Relaxed structures from a DFT study of these cases:
- solid Os(cod)(C7H7F) (C7H7F has SMILES Cc1ccc(F)cc1); molecular crystal, hypothetical packing copied from the Ru analogue, an ordered model of a disordered crystal
- gaseous Os(cod)(C7H7F) (C7H7F has SMILES Cc1ccc(F)cc1); hypothetical packing copied from the Ru analogue, an ordered model of a disordered crystal

They can include metastable forms, forms that only their symmetry keeps from distorting, and reference structures, such as a clean host or a free molecule. Many lattices were held, and may come from another functional.

The crystal (OsC15H19F), relaxed in rev-vdW-DF2 with the lattice free:
{"group": "P2_1/c", "cell": {"a": 12.764, "b": 8.345, "c": 12.119, "beta": 110.05}, "sites": [["C", "4e", 0.0289, 0.6633, 0.6791], ["C", "4e", 0.1152, 0.6465, 0.5189], ["C", "4e", 0.1277, 0.6371, 0.6406], ["C", "4e", 0.1514, 0.0271, 0.6081], ["C", "4e", 0.1803, 0.026, 0.5025], ["C", "4e", 0.2047, 0.1441, 0.7077], ["C", "4e", 0.2074, 0.615, 0.4786], ["C", "4e", 0.2363, 0.6175, 0.725], ["C", "4e", 0.2641, 0.1453, 0.4846], ["C", "4e", 0.3108, 0.5776, 0.5648], ["C", "4e", 0.33, 0.59, 0.6866], ["C", "4e", 0.3329, 0.1372, 0.7506], ["C", "4e", 0.374, 0.5259, 0.2246], ["C", "4e", 0.3826, 0.0755, 0.5251], ["C", "4e", 0.3988, 0.5537, 0.1181], ["F", "4e", 0.3995, 0.5459, 0.5295], ["H", "4e", 0.0018, 0.0471, 0.8007], ["H", "4e", 0.0331, 0.6753, 0.455], ["H", "4e", 0.0401, 0.2221, 0.8899], ["H", "4e", 0.0512, 0.7363, 0.7595], ["H", "4e", 0.0644, 0.5031, 0.0971], ["H", "4e", 0.1129, 0.5076, 0.9212], ["H", "4e", 0.1739, 0.2318, 0.1819], ["H", "4e", 0.1763, 0.112, 0.7812], ["H", "4e", 0.1981, 0.6106, 0.3855], ["H", "4e", 0.2382, 0.1765, 0.3909], ["H", "4e", 0.2487, 0.6187, 0.819], ["H", "4e", 0.2615, 0.2415, 0.0309], ["H", "4e", 0.3667, 0.2336, 0.71], ["H", "4e", 0.3672, 0.1591, 0.8461], ["H", "4e", 0.3975, 0.02, 0.4492], ["H", "4e", 0.4143, 0.5726, 0.7492], ["H", "4e", 0.4258, 0.5907, 0.3034], ["H", "4e", 0.4463, 0.1719, 0.5558], ["H", "4e", 0.4679, 0.6364, 0.1248], ["Os", "4e", 0.2502, 0.6803, 0.1079]]}

A free molecule (15 C, 1 F, 19 H and 1 Os atoms), relaxed in rev-vdW-DF2:
36
pbc="F F F"
H 2.696 -3.285 1.579
H 1.49 -2.327 2.475
H 0.981 -3.369 1.12
H -2.336 2.656 -1.443
H -1.286 1.863 -2.625
H -1.793 1.792 2.473
H -2.649 1.762 0.94
H -2.83 0.138 -2.338
H -3.208 0.56 -0.675
H -3.014 -0.494 1.664
H -1.494 -0.52 2.568
H 0.283 2.685 -1.011
H 0.206 2.279 1.36
H -1.309 -1.476 -1.595
H -1.041 -2 0.733
H 2.89 1.801 0.405
H 1.818 -0.807 -2.894
H 2.526 -0.103 2.067
H 1.3 -2.666 -1.223
F 2.735 1.567 -2.191
C 1.771 -2.693 1.477
C -1.647 1.798 -1.584
C -1.79 1.324 1.475
C -2.373 0.458 -1.388
C -1.946 -0.199 1.614
C -0.434 1.921 -0.675
C -0.489 1.683 0.753
C -1.408 -0.628 -0.904
C -1.23 -0.942 0.497
C 2.588 0.808 0.066
C 1.95 -0.659 -1.822
C 2.365 -0.269 1
C 1.699 -1.712 -0.868
C 2.469 0.549 -1.319
C 1.991 -1.554 0.522
Os 0.519 0.059 -0.232

A free molecule (15 C, 1 F, 19 H and 1 Os atoms), relaxed in rev-vdW-DF2:
36
pbc="F F F"
H -1.862 -2.833 -3.006
H -1.064 -3.167 -1.453
H -2.595 -2.253 -1.488
H -1.581 1.228 3.016
H -2.52 0.328 1.819
H 2.209 2.267 2.101
H 0.95 1.395 2.961
H -1.358 -1.468 2.746
H 0.049 -0.513 3.186
H 2.529 -0.376 2.649
H 3.158 0.354 1.167
H -1.618 2.114 0.512
H 0.704 2.734 0.367
H -0.27 -2.171 0.793
H 2.011 -1.571 0.332
H 2.404 0.038 -2.552
H -1.258 2.325 -2.188
H 1.079 -2.101 -2.152
H -2.608 0.177 -1.942
F 1.304 2.435 -2.71
C -1.641 -2.414 -2.01
C -1.49 0.604 2.103
C 1.483 1.445 1.997
C -0.685 -0.676 2.38
C 2.224 0.13 1.71
C -0.901 1.405 0.952
C 0.496 1.783 0.876
C 0.033 -1.166 1.12
C 1.404 -0.803 0.833
C 1.322 0.06 -2.42
C -0.771 1.349 -2.234
C 0.554 -1.145 -2.225
C -1.526 0.127 -2.087
C 0.619 1.276 -2.482
C -0.873 -1.131 -2.141
Os 0.09 0.212 -0.528
